Simulation summary

Ta₃V (space group P2/m)
functional: WC
density of states within about 0.2 eV of the Fermi level: 1.519 states/eV per atom
mean Fermi velocity: 3.593 10⁵ m/s

ordered In₀.₅Ga₀.₅P₀.₅Sb₀.₅ (space group P3m1), in the unit cell of InGaAsSb
functional: DFT (PBEsol)
density of states within about 0.2 eV of the Fermi level: 0.163 states/eV per atom
mean Fermi velocity: 3.367 10⁵ m/s

CaY₂SnN (space group P4/mmm)
functional: DFT-LDA
density of states within about 0.2 eV of the Fermi level: 0.406 states/eV per atom

V₆GaSb (space group Pm3̄), in the unit cell of V₆SnSb
functional: SOGGA11
density of states within about 0.2 eV of the Fermi level: 1.716 states/eV per atom

SrNiSi₂ (space group R3̄m)
functional: DFT (PBEsol)
density of states within about 0.2 eV of the Fermi level: 0.324 states/eV per atom
mean Fermi velocity: 6.279 10⁵ m/s
shear modulus (Hill average): 51.92 GPa
Young's modulus (Hill average): 129.9 GPa
elastic constant C11: 198.3 GPa
elastic constant C12: 71.16 GPa

NbPtAl2 (space group P4/mmm), +0.75% uniaxial strain along [001]
functional: WC
density of states within about 0.2 eV of the Fermi level: 0.453 states/eV per atom
mean Fermi velocity: 4.319 10⁵ m/s
energy relative to the unstrained cell: 0.141 meV/atom
uniaxial stress, positive in tension: 0.252 GPa

LaSc3S4 (space group Pm-3m), +1.5% biaxial strain in the (001) plane, other dimensions held
functional: WC
density of states within about 0.2 eV of the Fermi level: 0.588 states/eV per atom
energy relative to the unstrained cell: 6.900 meV/atom
mean in-plane stress, positive in tension: 3.651 GPa

YIrAl2 (space group Cmcm)
functional: r2SCAN meta-GGA
density of states within about 0.2 eV of the Fermi level: 0.580 states/eV per atom

Zr₂AuB₂ (space group Cmmm)
functional: DFT (PBEsol)
density of states within about 0.2 eV of the Fermi level: 0.502 states/eV per atom
shear modulus (Hill average): 75.64 GPa
Young's modulus (Hill average): 198.3 GPa
Drude plasma energy (mean over directions): 5.305 eV
resistivity times mean free path, ρλ (mean over directions): 10.44 10⁻¹⁶ Ω m²
Poisson's ratio (Hill average): 0.310

IrNi₅ (space group Cmmm), -0.75% isotropic strain within the (010) plane
functional: r2SCAN meta-GGA
density of states within about 0.2 eV of the Fermi level: 1.134 states/eV per atom
spin polarisation near the Fermi level: -67.74 %
largest spin moment on one atom: 0.850 μB
energy relative to the unstrained cell: 1.091 meV/atom
mean in-plane stress, positive in tension: -2.220 GPa

InAl2NAs2 (space group P3m1)
functional: SCAN
density of states within about 0.2 eV of the Fermi level: 0.096 states/eV per atom

SrMgCu₂Ga₂ (space group P3̄m1)
functional: r²SCAN+SOC
density of states within about 0.2 eV of the Fermi level: 0.348 states/eV per atom

Ca3AlN (space group Pm-3m)
functional: HSE06 hybrid DFT
density of states within about 0.2 eV of the Fermi level: 0.517 states/eV per atom

Zn2Cu (space group P4/nmm)
functional: vdW-DF-cx
density of states within about 0.2 eV of the Fermi level: 0.215 states/eV per atom

Zr3WIn2C2 (space group P3m1)
functional: optB86b-vdW
density of states within about 0.2 eV of the Fermi level: 0.334 states/eV per atom

CaPdRhGe₂ (space group I4̄m2)
functional: MS-B86bl
density of states within about 0.2 eV of the Fermi level: 0.544 states/eV per atom

Au₂AgSb₂Sn (space group P4̄m2)
functional: r2SCAN meta-GGA
density of states within about 0.2 eV of the Fermi level: 0.289 states/eV per atom
Drude plasma energy (mean over directions): 5.035 eV
Drude plasma energy (in the basal plane): 4.699 eV
Drude plasma energy (along c): 5.648 eV
resistivity times mean free path, ρλ (mean over directions): 17.86 10⁻¹⁶ Ω m²
resistivity times mean free path, ρλ (in the basal plane): 19.33 10⁻¹⁶ Ω m²

Lu₃GeSe₂ (space group Immm)
functional: DFT (PBEsol)
density of states within about 0.2 eV of the Fermi level: 0.257 states/eV per atom
shear modulus (Hill average): 53.89 GPa
Young's modulus (Hill average): 132.7 GPa
Poisson's ratio (Hill average): 0.231
longitudinal speed of sound in a polycrystal: 4.032 km/s
transverse speed of sound in a polycrystal: 2.384 km/s

Ta2GeC (space group P63/mmc)
functional: WC
density of states within about 0.2 eV of the Fermi level: 0.303 states/eV per atom

HfZr2Ru3 (space group P4/mmm)
functional: AM05
density of states within about 0.2 eV of the Fermi level: 0.285 states/eV per atom

ScO₂ (scandium dioxide) (space group P1̄)
functional: HSE06 hybrid DFT
remark: doubtful: the cell isn't fully relaxed
density of states within about 0.2 eV of the Fermi level: 0.104 states/eV per atom

La₂NiZn (space group Amm2), under 3 GPa pressure
functional: OFR2
density of states within about 0.2 eV of the Fermi level: 1.015 states/eV per atom
mean Fermi velocity: 2.457 10⁵ m/s

CoAl2 (space group Fm-3m)
functional: WC
density of states within about 0.2 eV of the Fermi level: 0.627 states/eV per atom
mean Fermi velocity: 5.663 10⁵ m/s

MnNi₃Ga₂ (space group P3̄m1), -0.75% isotropic strain within the (0001) plane
functional: DFT-LDA
density of states within about 0.2 eV of the Fermi level: 0.597 states/eV per atom
spin polarisation near the Fermi level: -25.70 %
largest spin moment on one atom: 3.300 μB

CaMgLaAg (space group P4mm)
functional: r²SCAN+SOC
density of states within about 0.2 eV of the Fermi level: 0.804 states/eV per atom

Sc₂AgSi₂ (space group P4/mbm)
functional: DFT (PBEsol)
density of states within about 0.2 eV of the Fermi level: 0.500 states/eV per atom
shear modulus (Hill average): 69.41 GPa
Young's modulus (Hill average): 171.8 GPa
elastic constant C11: 179.5 GPa
elastic constant C12: 66.64 GPa
elastic constant C13: 80.29 GPa

Mn₂CoGa (space group F4̄3m), +2.4% isotropic strain within the (001) plane
functional: HSE06 hybrid DFT
density of states within about 0.2 eV of the Fermi level: 0.277 states/eV per atom
spin polarisation near the Fermi level: -11.62 %
largest spin moment on one atom: 4.207 μB
energy relative to the unstrained cell: -8.035 meV/atom
mean in-plane stress, positive in tension: -0.236 GPa

Ge₃C (space group P3m1)
functional: DFT (PBEsol)
density of states within about 0.2 eV of the Fermi level: 0.205 states/eV per atom
mean Fermi velocity: 4.727 10⁵ m/s
shear modulus (Hill average): 49.27 GPa
Young's modulus (Hill average): 125.8 GPa
elastic constant C11: 142.4 GPa
elastic constant C12: 61.81 GPa

Mg₂PtCu (space group Fm3̄m)
functional: HSE06 hybrid DFT
density of states within about 0.2 eV of the Fermi level: 0.270 states/eV per atom
mean Fermi velocity: 11.98 10⁵ m/s

NiAg₂Sn₂ (space group P6̄m2), in the unit cell of NiCu₂Sn₂
functional: HSE12
density of states within about 0.2 eV of the Fermi level: 0.167 states/eV per atom

TaAg₂Cu₃ (space group P4mm)
functional: r²SCAN+D3(BJ)-ATM
density of states within about 0.2 eV of the Fermi level: 0.488 states/eV per atom

CaLiSb (space group I4/mmm)
functional: r2SCAN meta-GGA
density of states within about 0.2 eV of the Fermi level: 0.145 states/eV per atom